{"compound": "β-Si₃N₄", "space_group": "P6₃/m, #176", "system": "Pd_Si center, charge -1, spin 3/2, about Cs symmetry, nucleus: Pd with 4 N at 1.95 to 2.03 Å, part of the defect and with the most spin", "method": "r²SCAN on HSE06 geometries", "remark": "transition-metal guests' couplings missed their lab check; the ground state is unsure; the orbital term is left out, and may be large", "b(¹⁰⁵Pd) [A∥ = a + 2b] [MHz]": -5.90}
{"compound": "3C-GaP", "system": "Pd_Ga center, charge 0, spin 3/2, about Td symmetry, nucleus: Pd with 4 P at 2.36 Å, part of the defect and with the most spin", "method": "r²SCAN on HSE06 geometries", "remark": "transition-metal guests' couplings missed their lab check; the ground state is unsure; the orbital term is left out, and may be large", "b(¹⁰⁵Pd) [A∥ = a + 2b] [MHz]": 0.00}